First-principles data

r2SCAN+rVV10 run on Bi3Ga4As (P-43m, #215) (remark: metallic, and in good metals electrons carry most of the heat) finished: bulk/shear modulus ratio = 1.80, longitudinal acoustic velocity = 3.53 km s⁻¹, transverse sound velocity = 1.99 km s⁻¹, average sound velocity = 2.22 km s⁻¹, Debye temperature = 215 K, minimum lattice thermal conductivity = 0.44 W/(m·K)
r²SCAN run on ZnAg2Ba3 (P4/mmm, #123) finished: N_5d(EF) of Ba in states/(eV·Ba atom) = 1.21, N_4d(EF) of Ag in states/(eV·Ag atom) = 0.037, N_3d(EF) of Zn in states/(eV·Zn atom) = 0.007
r²SCAN run on InRu5Si4 (P4/mmm, #123) finished: CIELAB lightness = 72, CIE a* = 0.00, b* = 3, chroma in the CIE L*a*b* colour space = 3
r2SCAN+rVV10 run on ZnBa2As2 (Ibam, #72) finished: c-axis electron effective mass = 0.32 m₀, electron effective mass along [010] = 0.65 m₀, electron m* (∥ a) = 1.2 m₀
r2SCAN+rVV10 run on SrAg2InSe4 (I-42m) finished: R at λ = 450 nm = 30 %, R at λ = 550 nm = 28 %, R at λ = 633 nm = 25 %, R at λ = 650 nm = 24 %
r²SCAN run on PaCrYO6 (P312, #149) finished: electron effective mass = 3.10 m₀
r2SCAN+rVV10 run on TmEr3Na4Se8 (R-3m, #166) finished: formation energy from the elements = -2.0 eV per atom
r²SCAN run on Al3AgCa2 (P6_3/mmc, #194) finished: shear modulus of elasticity = 47.7 GPa, elastic modulus (E) = 114 GPa, Poisson ratio = 0.20, D_calc = 3.54 g/cc, bulk modulus (K) = 63.0 GPa, universal elastic anisotropy index = 0.03
r²SCAN run on Al2CuIr2CoV2 (P-4m2, #115) finished: C11 = 369 GPa, C12 = 96.3 GPa, C13 = 198 GPa, C33 = 267 GPa, C44 = 140 GPa, C66 = 36.9 GPa
r2SCAN+rVV10 shifted to the HSE06 gap run on LiRb2SbS4 (Fddd, #70) finished: absorption threshold for vertical transitions at α = 1 μm⁻¹ = 3.37 eV, computed absorption edge offset above Eg = 0.30 eV, absorption threshold for vertical transitions at α = 10 μm⁻¹ = 3.72 eV, direct contribution to the absorption coefficient at 589 nm = 0.00 per μm, maximum theoretical PV efficiency for a 0.5-micrometer-thick absorber (direct absorption only) = 1.9 %
r²SCAN run on Sc2Ir3Zn (P-3m1) (remark: metallic, and in good metals electrons carry most of the heat) finished: κe at 300 K (Wiedemann–Franz, PBEsol) = 160 W/(m·K), bulk/shear modulus ratio = 2.41, longitudinal acoustic velocity = 4.75 km s⁻¹, transverse sound velocity = 2.45 km s⁻¹, average sound velocity = 2.75 km s⁻¹, Debye temperature = 328 K, minimum lattice thermal conductivity = 0.86 W/(m·K)
r²SCAN run on Al2Au3NiHf2 (P3m1, #156) finished: ρ × λ (worst axis) = 44.0 ×10⁻¹⁶ Ω m²
r2SCAN+rVV10 run on C14H13ClCuN2O6 (P-1, #2) finished: computed minimum vertical gap between the valence and conduction bands = 1.86 eV
r2SCAN+rVV10 run on C16H12MnN8 (C2/c, #15) finished: cell volume per atom = 11 A^3/atom
r²SCAN run on Pt3Y4 (R-3, #148) finished: unscreened plasma energy of the conduction electrons = 2.13 eV, smallest principal value of unscreened ħω_p = 2.04 eV, lowest-energy plasmon = 11.89 eV, −ε′/ε″ (633 nm) = 0.36, αs (opaque sample) = 42 %, visible transmittance T_vis at a film thickness of 10 nm = 32 %
r²SCAN run on Ni4La2SbAs3 (P-4m2, #115) finished: R at λ = 450 nm = 42 %, R at λ = 550 nm = 47 %, R at λ = 633 nm = 46 %, R at λ = 650 nm = 46 %